Calculated properties

Task: estimate the r²SCAN+rVV10 result for Sn-doped rocksalt Zn$_{0.67}$Mg$_{0.33}$O with Sn on 2.08% of cation sites and charge-compensating cation vacancies on 2.08% (zero external stress, random alloy modelled by one Zn$_{30}$Mg$_{16}$SnO$_{48}$ SQS).
Answer: crystal volume per cation-sublattice site 19.09 Å3

Q: What does CCSD(T)//PBE0-D3(BJ) give for the gas-phase reaction PdCl2(cod) → PdCl2 + cod (cod: 1,5-cyclooctadiene) (remark: not checked against measurements; spin-orbit coupling is treated only roughly; a large T1 diagnostic)?
A: The bond strength as the dissociation enthalpy at T = 298 K is 305.0 kJ/mol.

Q: What does transition-state theory with Eckart tunneling on PBE0-D3(BJ)//ωB97X-D3(BJ) give for the gas-phase oxidative addition Ir(hfac)(CO) + NH3 → IrH(hfac)(NH2)(CO) (hfac: hexafluoroacetylacetonate) (remark: the same calculation in ωB97M-V missed its lab check on rates; in ωB97M-V at 300 °C it's limited by collisions, so only an upper bound; overstated, as the saddle lies below the reactants; may be far slower at low pressure; the pair may be trapped as a complex)?
A: The log10 rate constant (cm3 molecule-1 s-1, 100 °C, high-P limit) is -9.3, the log10 rate constant (cm3 molecule-1 s-1, 200 °C, high-P limit) is -9.2, the log10 rate constant (cm3 molecule-1 s-1, 300 °C, high-P limit) is -9.2 and the log10 rate constant (cm3 molecule-1 s-1, 400 °C, high-P limit) is -9.2.

Q: What does RPBE on rescaled r²SCAN geometries give for a freestanding 0.61 nm (111) film of cubic cobalt disilicide (CoSi$_2$) (space group Fm$\bar{3}$m) (6 atomic planes, both surfaces ending in Si 0.77 Å above the adjacent Co plane as cut, ordered H overlayer adsorbed on the upper surface at a coverage of 8.2 atoms nm⁻²) (remark: not checked against measurements)?
A: The E$_{ads}$ per H atom (vs. ½ H$_2$, negative = exothermic, ZPE excluded) is -0.18 eV.